First-principles data

## bare Pt(111) surface, O atom (bonded to H and C) of intact adsorbed acetic acid, coverage 0.94 per nm²
RPBE ΔSCF on r²SCAN+rVV10 geometries results
EB(O 1s) (EF = 0, calibrated to one experimental line): 532.95 eV

## vitreous GeSe, reaction Ge-Ge + H2S → Ge-SH + H-Ge of one molecule with one Ge-Ge bond, at one 2.6 Å bond picked for a low transition state, with the attacked Ge bonded to 2 Se and 1 Ge, and the leaving Ge to 2 Se and 2 Ge at angles of 103°, 110° and 127° to the bond
PBE0-D3(BJ) on r²SCAN+rVV10 geometries results
remark: barely checked against measurements; a learned potential made the glass; other bonds change too; probably about 0.2 eV too low, to judge by coupled cluster on molecules
activation energy Ea from the lowest-energy pre-reaction state at the bond: 0.50 eV

## initially clean TiO2-terminated tetragonal SrTiO3(001) slab with 14.9 HF per square nanometre adsorbed, 1.21 nm² cell
r²SCAN+rVV10 results
remark: a rebuilt layer, which a real surface needn't reach
avg. Bader charge, added F bonded to 1 Sr and 2 Ti: -0.79 e
mean d(F–Ti) for added F coordinated to 1 Sr and 2 Ti: 2.091 Å
mean Sr–F bond length for added F bonded to 1 Sr and 2 Ti: 2.595 Å

## ScPtGa (Pnma, #62), (011) top surface, current in that plane and perpendicular to [100], single crystal with fully diffuse surfaces
r²SCAN + a Boltzmann size-effect model results
remark: not checked against measurements; its bulk resistivity comes from a calculation that missed its lab check
resistivity at 295 K for a film thickness of 5 nm: 62.8 micro-ohm cm
resistivity at 295 K for a film thickness of 10 nm: 50.2 micro-ohm cm
resistivity at 295 K for a film thickness of 20 nm: 43.8 micro-ohm cm

## diamond cubic Si (Fd-3m), As on Si's site next to Pt on Si's site, in its lowest form at each charge
HSE06 hybrid DFT results
remark: the spin is unsure; a charge isn't stable at this strain
change in defect formation energy at -2% biaxial strain in the (001) plane, most favorable orientation, charge state -1, Fermi level at the VBM: -276 meV

## reaction MoO2Br2(g) + 5 SiH2I2(g) → MoSi2(s) + SiBr2(g) + 2 SiO(g) + 5/2 H2(g) + 5 HI(g) + 5 I(g)
r²SCAN+rVV10//rev-vdW-DF2 results
remark: this method missed its lab check, putting depositions too far uphill
E_elec(products) − E_elec(reactants): 14.67 eV
reaction free energy at 200 °C with each gas at 1 bar: 9.16 eV
reaction free energy at 300 °C with each gas at 1 bar: 8.08 eV
reaction free energy at 400 °C with each gas at 1 bar: 7.01 eV

## gas-phase reaction Hf(CH3)2Cp2 + Si(OH)3(Si(OH)3) → Hf(Si(OH)3)(CH3)Cp2 + Si(OH)3(CH3), second reactant: a molecular model of an oxygen vacancy, which is an Si-Si bond; surface modeled: silica
ωB97X-D3(BJ) results
remark: another of the model's groups binds in the highest saddle, which may lie too low
relative entropy ΔS of the singlet TS in step 1 of 2 at 298 K and 1 bar (separated reactants as zero): -246.1 J/(mol K)
zero-point energy contribution to the transition-state enthalpy relative to the separated reactants (singlet pathway, step 1 of 2): 17.2 kJ/mol

## the reaction CHC* → CH* + C* on Ir(111) precovered with 5.8 N per nm², 1.03 nm² cell
RPBE//rev-vdW-DF2 results
remark: the layer rearranges into a higher form than its reference, and a lower one may exist
activation energy from the adsorbed reactant: 1.37 eV

## the second transition state in the aqueous cleavage of the Sn-O bond of Sn(CH3)(OH)2-OSn(OH)2CH3 (a cluster model of a tin-oxo resist) by two HF, 3 further explicit waters, etchant at 1 mol/L, its parts already together, a path on which the metal first binds the new group; at this point: Sn-F forms and H transfer
ωB97M-V/SMD//B3LYP-D4 results
WBI of the Sn–O bond to the leaving group: 0.38
IAO charge on the central Sn atom: 1.88 e
IAO charge on the leaving O: -0.87 e
WBI of the forming Sn–F bond: 0.09

## shorted MIM capacitor with a wurtzite Al0.67Sc0.33N(0001) dielectric and Mo(110) electrodes, 8 cation planes thick, ordered alloy with zigzag chains of the rarer cation, bcc Mo strained to fit the film, abrupt single-domain model, with 1/3 N added for each outermost cation at its top interface, polarized toward the top interface
TASK on r²SCAN+rVV10 geometries results
remark: not checked against measurements
out-of-plane internal field E_int in the film (positive if parallel to the polarization): 3.2 MV/cm

## Mo2N (I41/amd, #141), isolated [110] nanowire with a diameter of 0.48 nm, made, 9 atoms per repeat, as Mo6N3
r2SCAN meta-GGA results
remark: partly reconstructed from the ideal cut; magnetic here, unlike the bulk, perhaps spuriously; functionals differ widely on its moments; another spin state competes
broadened density of states at the Fermi level (EF in the band gap): 0.0068 states/(eV atom)

## zinc-blende GaP (F-43m), Cr on Ga's site, charge -2, spin 5/2, about Td symmetry, nucleus: P with 4 Ga at 2.35 to 2.37 Å, 5.97 Å from the atom with the most spin, mean of 12 alike
PBEsol on HSE06 geometries results
remark: the isotropic part lacks core polarization; in a test radical the isotropic part was over 25% off the all-electron value
isotropic hfcc a(³¹P): 15.2 MHz
³¹P anisotropic hyperfine coupling constant b (A∥ = a + 2b): 0.82 MHz

## amorphous ternary oxide containing indium and zinc in a mole ratio of 2 to 1, O atom (bonded to 1 In and 2 Zn at 1.94 to 2.08 Å), defect-free, quenched sample 7
LAK on r²SCAN geometries results
remark: such values missed their lab check; a learned potential made the glass
oxygen-17 quadrupolar coupling C_Q: 5.93 MHz

## the transition state of the gas-phase abstraction WO2Cl2 + SiCl3 → WO2Cl + SiCl4, doublet path
ωB97X-D3(BJ) results
r_W–Cl (breaking bond): 2.47 Å
Mayer bond order of the breaking W–Cl bond: 0.54
length of the developing silicon–chlorine bond: 2.28 Å
Si–Cl Mayer bond order (forming bond): 0.72

## amorphous ternary oxide containing indium and gallium in a mole ratio of 1 to 5, O atom (bonded to 1 In and 2 Ga at 1.84 to 2.08 Å), defect-free, quenched sample 3
LAK on r²SCAN geometries results
remark: such values missed their lab check; a learned potential made the glass
oxygen-17 quadrupolar coupling C_Q: 4.23 MHz

## AlH(Me-amd) adsorbed on Al/Cu-terminated θ-CuAl2(101), Me-amd: N,N'-dimethylacetamidinate
RPBE//rev-vdW-DF2 results
remark: the same calculation in rev-vdW-DF2 missed its lab check
formation energy referenced to solid Al and gas-phase CH4, NH3 and H2: 4.58 eV

## alpha-Al2O3 (R-3c, #167), C-for-Al substitution adjacent to a Ge-for-Al substitution, charge -1, spin 1/2, about C3 symmetry, nucleus: Al with 6 O at 1.84 to 1.98 Å, 3.1 Å from the atom with the most spin, mean of 3 alike
DD-PBE0 on HSE06 geometries results
remark: this charge is never the stable one; the isotropic part lacks core polarization
isotropic ²⁷Al HFCC: 3.83 MHz
²⁷Al anisotropic hyperfine constant b (A∥ = a + 2b): 0.65 MHz

## amorphous ternary oxide containing indium and zinc in a mole ratio of 1 to 1, In atom (neighbours O at 2.15, 2.19, 2.20, 2.24 and 2.28 Å; H at 1.91 Å; nearest metal Zn at 3.14 Å; 1.91 Å from the defect) at an O vacancy holding two H (charge +2; as one H on metal and a hydroxyl; the missing O was bonded to 3 In; nearest metals In at 1.9 Å, In at 2.3 Å, In at 2.7 Å, Zn at 3.3 Å and Zn at 3.4 Å)
LAK ΔSCF on r²SCAN geometries results
remark: not checked against measurements; a learned potential made the glass; includes a lasting rearrangement of the glass; without the cell's charged background, about 0.2 eV higher per unit of positive charge
ΔEB(In 3d) with respect to the pristine-film In average: 0.16 eV

## reaction Mo(N(CH3)2)4(g) + 17/6 AlH3(N(CH3)3)(g) → Mo(s) + 17/6 AlH2(N(CH3)2)(g) + 17/6 N(CH3)3(g) + HN(CH3)2(g) + 3/4 H2(g) + 1/12 N2(g) + 1/3 CH4(g)
CCSD(T) with measured sublimation enthalpies results
ΔH_298K for the reaction: -0.95 eV

## non-crystalline In–Ga–Zn oxide with [In]:[Ga]:[Zn] = 2:1:2, O atom (bonded to 1 In, 1 Ga and 1 Zn at 1.84 to 2.05 Å), defect-free, quenched sample 5
r²SCAN with semicore states results
remark: such values missed their lab check; a learned potential made the glass
oxygen-17 quadrupolar coupling C_Q: 5.57 MHz

## bare Ge(100) in the p(2×2) buckled-dimer reconstruction, Si atom (bonded to 3 Cl and Si, and to Ge of the surface) of intact adsorbed Si2Cl6, coverage 0.78 per nm²
HSE06 ΔSCF on r²SCAN+rVV10 geometries results
remark: its lab check passed, but had no case like this; at best metastable, as a reacted form is lower
binding energy Eb of the silicon 2p3/2 level with respect to the vacuum level of the surface without adsorbates (calibrated to one measured line): 106.53 eV

## Si–N bond rupture upon HF attack on the silicon nitride model compound SiF3-NHSiH3 in aqueous media, 2 further explicit waters, etchant at 1 mol/L, associative path
LC-ωPBE-D3(BJ)/SMD//B3LYP-D4 results
remark: this method missed its lab check
Gibbs free energy of the product complex relative to the separated reactants at 25 °C: -56.2 kJ/mol

## Si vacancy near the interface in a HfO2/SiO2/Si0.75Ge0.25(001) stack, Si0.75Ge0.25 strained to Si, 7.3 Å into the Si0.75Ge0.25 from interface 4, the lower (001) face of Si0.75Ge0.25 against SiO2, at a site bonded to 1 Ge + 3 Si
TASK results
remark: one site in one model; shallow levels aren't counted; a nearby site is lower; a lower state of another sort isn't counted; includes a wider rearrangement of the stack
equilibrium trap charge state with the Fermi level at Ev of Si0.75Ge0.25: 0.00 e
lowest-energy charge state with the Fermi level at the Si0.75Ge0.25 CBM: -2 e

## rutile SnO2, F-for-O substitution adjacent to a Ga-for-Sn substitution, charge +1, spin 1/2, about Cs symmetry, nucleus: Sn with 6 O at 2.05 to 2.10 Å, 4.71 Å from the atom with the most spin, mean of 2 alike
DD-PBE0 on HSE06 geometries results
remark: the isotropic part lacks core polarization
a_iso(¹¹⁹Sn): 19.5 MHz
axial component b of the tin-119 hyperfine tensor (A∥ = A_iso + 2b): -1.28 MHz

## perovskite (SrTiO3)_8 containing 6 substitutional Pb at Sr positions, one quasi-random cell, stress-free, space group P4mm, pseudocubic axes a ≤ b ≤ c
GGA-PBEsol results
remark: not checked against measurements; omits the quantum motion that keeps real SrTiO3 non-polar; includes local shifts around the defects
average polar displacement of Ti along a: 0.000 Å
avg. Ti polar shift ∥ b: 0.000 Å
c component of the average Ti polar displacement: 0.275 Å

## YAG (Y3Al5O12), interstitial Cr atom
r²SCAN with HSE06 band edges results
remark: a lower state may be missing; less sure for a partly filled d or f shell; an unsure finite-size correction; the host's gap may be too narrow
transition level (+3/+4) above Ev: 1.24 eV
transition level (+3/+4) below Ec: 5.02 eV
triple donor level (+2/+3) above Ev: 3.49 eV
triple donor level (+2/+3) below Ec: 2.77 eV

## (101) face of alpha-cristobalite SiO2 carrying 4.9 hydroxyls per square nanometre as single silanols, O atom (bonded to C and Ga; accepting 2 H bonds from O) of intact adsorbed GaMe2(OiPr), coverage 0.61 per nm²
PBEsol ΔSCF on r²SCAN+rVV10 geometries results
remark: its lab check passed, but had no case like this
binding energy Eb of the oxygen 1s level with respect to the vacuum level of the surface without adsorbates (calibrated to one measured line): 536.96 eV
binding energy offset of the oxygen 1s photoemission peak from the substrate's own peak: -0.98 eV

## fluorinated HfO2(-111) (monoclinic, rearranged, with F) + 0.8 adsorbed HF per nm², removal of one surface atom as HfF4(g), 1.31 nm² cell
rev-vdW-DF2//r²SCAN+rVV10 results
remark: not checked against measurements; a rebuilt layer, which a real surface needn't reach; an upper bound
lowest removal energy found among the sites, with any ligands supplied by the surface: 2.10 eV

## reaction Ni(iPr-amd)2(g) + SiH4(g) → NiSi(s) + 2 CH3CH(CH3)NCHCH3(g) + 4/3 CH3CCH(g) + 2 HCN(g) + 13/3 H2(g), iPr-amd: N,N'-diisopropylacetamidinate
RPBE//rev-vdW-DF2 results
remark: this method missed its lab check, putting depositions too far uphill
E_elec(products) − E_elec(reactants): 4.02 eV
reaction free energy at 200 °C with each gas at 1 bar: -2.55 eV
reaction free energy at 300 °C with each gas at 1 bar: -3.71 eV
reaction free energy at 400 °C with each gas at 1 bar: -4.88 eV

## RhCl(CO)2* → RhCl(CO)* + CO* on CH3-precovered Rh(111) (6.0 CH3/nm²), 1.01 nm² cell
rev-vdW-DF2 results
remark: this method missed its lab check on clean surfaces' barriers; the barrier may be too high, as the path starts above the reactants' lowest state; the layer rearranges into a higher form than its reference, and a lower one may exist; the search may have missed a lower arrangement of the layer; any barrier to entering the layer is left out
transition-state energy referenced to the vapour-phase reactant: -2.75 eV

## diamond(111) fully terminated by H, one per top-layer C atom, etch step (*C)3CH + Br(g) → (*C)3C• + HBr(g) (Br• taking H), 0.88 nm² cell
HSE06-D3(BJ)//r²SCAN+rVV10 with a CCSD(T) cluster correction results
remark: not checked against measurements; without the halogen atom's spin-orbit coupling
overall reaction energy, separated reactants to separated products: 0.66 eV

## bulk MgO crystal (Fm-3m), etch reaction MgO(s) + 2 HCl(g) + 2 N2H4(g) → MgCl2(N2H4)2(g) + H2O(g)
r²SCAN+rVV10 results
overall reaction energy per atom removed: -1.27 eV